DFT results

| Compound | Space group | System | Method | Result |
|---|---|---|---|---|
| Cd4RbP2As | R-3m | substitutional Se on the P site (Se_{P}), 12.5% Se doping | DFT (r2SCAN) | lattice parameter a 4.457 angstrom; cell parameter along the c axis 36.75 angstrom; mean distance between the dopant and its 4 nearest neighbours 2.805 angstrom; relative change in volume per atom 1.140 % |
| MoVTa4C4 | P-1 | substitutional W on the Ta site (W_{Ta}) (site 2 of 2), substituted fraction x = 1/12 | DFT (r2SCAN) | lattice parameter a 3.091 angstrom; cell length b 5.366 angstrom; cell parameter along the c axis 7.505 angstrom; relative change in volume per atom -0.598 % |
| Cs2KNiF6 | Fm-3m | Ba substituting for Cs, 1 in 8 | DFT (r2SCAN) | lattice parameter a 8.908 angstrom; mean distance between the dopant and its 12 nearest neighbours 2.948 angstrom; relative change in volume per atom -0.200 % |
| La5Sn3O | Fmmm | S substituting for O, 1 in 4 | DFT (r2SCAN) | lattice parameter a 12.29 angstrom; cell length b 12.28 angstrom; cell parameter along the c axis 14.88 angstrom; mean distance between the dopant and its 4 nearest neighbours 2.690 angstrom; relative change in volume per atom 1.234 % |
| Fe2Co3Cu3 | P-4m2 | Ni substituting for Co (next to 4 Co, 4 Cu and 4 Fe), 16.7% Ni | DFT (PBEsol) | lattice parameter a 3.554 angstrom; cell parameter along the c axis 6.940 angstrom; mean distance between the dopant and its 12 nearest neighbours 2.484 angstrom; relative change in volume per atom 0.035 % |
| AlZnY2 | Fm-3m | substitutional Ga on the Zn site (Ga_{Zn}), substituted fraction x = 1/8 | DFT (r2SCAN) | lattice parameter a 7.182 angstrom; mean distance between the dopant and its 8 nearest neighbours 3.111 angstrom; relative change in volume per atom 0.018 % |
| In3Se4 | R-3m | substitutional Lu on the In site (Lu_{In}) (6-fold site), substituted fraction x = 1/12 | rVV10 | lattice parameter a 4.115 angstrom; cell parameter along the c axis 38.31 angstrom; mean distance between the dopant and its 6 nearest neighbours 2.857 angstrom; relative change in volume per atom 1.125 % |
| CoZr2Ge2 | C2/m | - | DFT (r2SCAN) | lattice parameter a 9.881 angstrom; cell length b 3.961 angstrom; cell parameter along the c axis 9.654 angstrom; conventional unit cell angle β 117.4 degrees |
| CuIr4Y2P3 | P-4m2 | - | DFT (r2SCAN) | lattice parameter a 4.041 angstrom; cell parameter along the c axis 9.798 angstrom |
| Fe5Cr4 | I4/mmm | - | DFT (r2SCAN) | lattice parameter a 8.480 angstrom; cell parameter along the c axis 2.867 angstrom; theoretical density 7.848 g/cm³; mean nearest-neighbour distance 2.434 angstrom; minimum atomic pair distance r_min 2.404 angstrom |
| NbAu2 | P6/mmm | Cd substituting for Au, 1 in 18 | DFT (r2SCAN) | lattice parameter a 4.669 angstrom; cell parameter along the c axis 2.750 angstrom; mean distance between the dopant and its 11 nearest neighbours 2.908 angstrom; relative change in volume per atom 0.554 % |
| Y6PAs5 | C2/m | substitutional Zr on the Y site (Zr_{Y}) (site 1 of 2), substituted fraction x = 1/18 | DFT (r2SCAN) | lattice parameter a 7.073 angstrom; cell length b 12.26 angstrom; cell parameter along the c axis 7.073 angstrom; mean distance between the dopant and its 6 nearest neighbours 2.802 angstrom; relative change in volume per atom -1.259 % |
| Ca2RuSi2 | C2/m | - | DFT (r2SCAN) | lattice parameter a 10.90 angstrom; cell length b 4.289 angstrom; cell parameter along the c axis 10.31 angstrom; theoretical density 3.797 g/cm³; mean nearest-neighbour distance 2.636 angstrom; conventional unit cell angle β 120.6 degrees |
| HfCaN2 | R-3m | - | DFT (r2SCAN) | lattice parameter a 3.279 angstrom; cell parameter along the c axis 16.75 angstrom |
| RuYO4 | P21/c | - | DFT (r2SCAN) | lattice parameter a 7.472 angstrom; cell length b 5.240 angstrom; cell parameter along the c axis 7.348 angstrom; theoretical density 5.946 g/cm³; mean nearest-neighbour distance 1.969 angstrom; conventional unit cell angle β 99.52 degrees |
| β-InSe | - | substitutional Ta on the Se site (Ta_{Se}), substituted fraction x = 1/16 | r2SCAN+rVV10 | lattice parameter a 4.064 angstrom; cell parameter along the c axis 16.07 angstrom; mean distance between the dopant and its 3 nearest neighbours 2.579 angstrom; relative change in volume per atom -3.230 % |